Calculated properties

1. Ca₂Pt₃Cu [R3̄m]: HISS density of states within about 0.4 eV of the Fermi level 0.374 states/eV per atom
2. HfZrIr₂W₂ [Imm2]: DFT (LDA) density of states within about 0.4 eV of the Fermi level 0.862 states/eV per atom
3. YMnGe [Pnma]: DFT-r2SCAN density of states within about 0.4 eV of the Fermi level 0.625 states/eV per atom, largest spin moment on one atom 3.642 μB
4. Hf₂ZrPd₉ [P4/mmm], neutral interstitial hydrogen atom, supercell of 24 atoms: DFT-HSE06 (remark: doubtful: the average over energy may be far from the value at the Fermi level itself, and can even change the other way) density of states within about 0.4 eV of the Fermi level 0.162 states/eV per atom
5. MoP₂ [Cmc2₁], silver dopant on a molybdenum site, dopant: Ag, 12.5%: HISS density of states within about 0.4 eV of the Fermi level 0.140 states/eV per atom
6. Cu5AlP [P4/mmm]: DFT-HSE06 density of states within about 0.4 eV of the Fermi level 0.234 states/eV per atom
7. rock-salt HfN [Fm-3m], Ni substituting for Hf, 1 in 16: DFT-PBEsol density of states within about 0.4 eV of the Fermi level 0.287 states/eV per atom
8. TaPd₉Zn₂ [P4/mmm], neutral tantalum-on-zinc antisite defect, supercell of 48 atoms: DFT-PBEsol density of states within about 0.4 eV of the Fermi level 0.633 states/eV per atom
9. ZrMn₄In [F4̄3m], niobium dopant on a zirconium site, 1/4 substitution: DFT-HSE06 density of states within about 0.4 eV of the Fermi level 0.357 states/eV per atom, spin polarisation near the Fermi level -29.76 %, net spin moment of the cell 58.22 μB, largest spin moment on one atom 4.181 μB
10. Ca₂BiS [R3̄m], oxygen dopant on a sulfur site, 1/7 substitution: r²SCAN+D3(BJ)-ATM density of states within about 0.4 eV of the Fermi level 0.176 states/eV per atom
11. Si₆C₅Ge [P4̄m2], neutral carbon-site vacancy (site 3 of 3), supercell of 48 atoms: DFT-r2SCAN (remark: doubtful: the cell's symmetry or starting geometry may have kept it from a lower structure) density of states within about 0.4 eV of the Fermi level 0.150 states/eV per atom
12. Pd₁₂InSb₃ [P4/mmm]: DFT-PBEsol density of states within about 0.4 eV of the Fermi level 0.460 states/eV per atom
13. SrRh₄Si₃ [P4/mmm], neutral native silicon interstitial, supercell of 32 atoms: HISS density of states within about 0.4 eV of the Fermi level 0.259 states/eV per atom
14. Ni₂Ge [P6₃/mmc], chromium dopant on a germanium site, dopant: Cr, 25%: DFT-HSE06 (remark: doubtful: the cells may be in different spin or electronic states, so their differences needn't come from the stated change) density of states within about 0.4 eV of the Fermi level 0.411 states/eV per atom, net spin moment of the cell 5.127 μB
15. BaRh₃B₂ [P6/mmm], nickel dopant on a rhodium site, 1/18 substitution: DFT-PBEsol density of states within about 0.4 eV of the Fermi level 0.343 states/eV per atom
16. Zr3InN2 [P63/mmc], C substituting for N, 1 in 12: DFT-HSE06 density of states within about 0.4 eV of the Fermi level 0.392 states/eV per atom